DFT results

We ran rev-vdW-DF2 on the reaction RhH(PF3)* → RhH* + PF3* on Rh(111) (remark: this method puts whole depositions too far uphill; a ligand is bound by another atom than usual) and found that its reaction energy (each species adsorbed separately) is 0.07 eV. We ran RPBE//rev-vdW-DF2 on the reaction Ti(N(CH3)2)2Cl* → Ti(N(CH3)2)2* + Cl* on Si-terminated C49-TiSi2(021) (axes a < c < b) (remark: this method puts whole depositions too far uphill) and found that its reaction energy (each species adsorbed separately) is -0.08 eV. When the reaction [CH3S]* + Ru(EtCp)2 → EtCp* + [CH3S]Ru(EtCp) (Ru(EtCp)2 = bis(ethylcyclopentadienyl)ruthenium) at a full inhibitor layer of methanethiol (bound by MeSH → CH3S* + ½ H2; 6.1 per nm²), less one molecule per cell, on bare Cu(111) (1.48 nm² cell) is calculated with optB88-vdW//r²SCAN+rVV10 (remark: not checked against measurements), the reaction energy (from the separated reactants to the separated products) is 2.61 eV. We ran ωB97M-V//r²SCAN+rVV10 on the reaction Ru(tmm)(CO)3 → RuC7H6O3* (in which its C bonds to the surface's O; Ru(tmm)(CO)3 = tricarbonyl(trimethylenemethane)ruthenium) on hydroxylated monoclinic ZrO$_{2}$ ($\bar{1}$11) surface with a bridging OH density of 4.5 nm⁻² (1.33 nm² cell) (remark: not checked against measurements) and found that its reaction energy (from the separated reactants to the adsorbed products, with the surface annealed) is -0.53 eV. When the reaction Hf-N + NH3 → Hf-NH2 + H-N of one molecule with one Hf-N bond in amorphous-phase Hf$_{2}$Si$_{2}$O$_{5}$N$_{2}$ (at one 2.38 Å bond picked as typical, with the attacked Hf bonded to 4 O and 2 N, and the leaving N to 2 Si and 2 Hf at angles of 94°, 96° and 141° to the bond) is calculated with r²SCAN+rVV10 (remark: this method missed its lab check on reaction energies; a learned potential made the glass; other bonds change too; the search is unsure in glasses with a metal), the reaction energy (from the free gas and the empty glass, negative if favourable) is 0.66 eV. We ran r²SCAN+rVV10 on the reaction CoCp(CO)2 → C7H4CoO2* + H* (by C-H scission; CoCp(CO)2 = dicarbonyl(cyclopentadienyl)cobalt) at a full inhibitor layer of butanethiol (bound by BuSH → C4H9S* + ½ H2; 5.7 per nm²) on pristine Ru(0001) (1.57 nm² cell) (remark: not checked against measurements; the inhibitors move aside, over an unknown barrier) and found that its reaction energy (from the separated reactants to the adsorbed products) is 1.80 eV. When the reaction SiH2* → SiH* + H* (decomposition of an adsorbed fragment; the group's H moves to a surface Ge atom that is bonded to its site) bridging neighbouring atoms of two dimers in one row (Ge and Ge) on otherwise clean Ge (001)-2×1 surface with −1.5% in-plane lattice strain (2.48 nm² cell) is calculated with RPBE//r²SCAN+rVV10 (remark: not checked against measurements), the reaction energy is 0.56 eV and the reaction energy (to the product, at the best site found) is -0.03 eV. When the reaction cyclo[CCH(O)CH2CH2CCHCH2CH]* → CCHCH2CHCCH2CH2CHO* on Ir(111) is calculated with rev-vdW-DF2 (remark: not checked against measurements), the reaction energy (each species adsorbed separately) is -0.09 eV. We ran r²SCAN+rVV10//rev-vdW-DF2 on the reaction Ni(tmeda)Cl2* + SiH3* → Ni(tmeda)Cl* + SiH3Cl* on Si-terminated NiSi2(111) (tmeda: tetramethylethylenediamine) (remark: this method puts whole depositions too far uphill) and found that its reaction energy (each species adsorbed separately) is -0.52 eV. We ran r²SCAN+rVV10//rev-vdW-DF2 on PF$_{2}$(a) → PF(a) + F(a) on NiAl(110)-Al/Ni (remark: not checked against measurements) and found that its reaction energy (each species adsorbed separately) is -0.71 eV. When the reaction O-[C4H12NSi]* + Ti(NMe2)4 → O-Ti(NMe2)3* + [C4H12NSi]NMe2 (Ti(NMe2)4 = tetrakis(dimethylamido)titanium) at a full inhibitor layer of bis(dimethylamino)dimethylsilane (bound by SiMe2(NMe2)2 + H* → SiC4H12N* + C2H7N; 2.1 per nm²), less one molecule per cell, on a-SiO$_{2}$ with a surface OH coverage of 4.1 per nm² (1.45 nm² cell) is calculated with rev-vdW-DF2//r²SCAN+rVV10 (remark: not checked against measurements; one patch of a glass that a learned potential made; the reference layer relaxed to a lower form; the slab has a lower form), the reaction energy (from the separated reactants to the adsorbed products) is 0.09 eV and the reaction energy (from the separated reactants to the separated products) is -0.15 eV. We ran rev-vdW-DF2 on r²SCAN+rVV10 geometries on the reaction Si-N + NH3 → Si-NH2 + H-N of one molecule with one Si-N bond in amorphous-phase Si$_{4}$O$_{5}$N$_{2}$ (at one 1.71 Å bond picked as typical, with the attacked Si bonded to 1 O and 3 N, and the leaving N to 3 Si at angles of 113° and 119° to the bond) (remark: the same calculation in r2SCAN+rVV10 missed its lab check on reaction energies; a learned potential made the glass; the attacked bond doesn't fully break) and found that its reaction energy (from the free gas and the empty glass, negative if favourable) is 1.67 eV.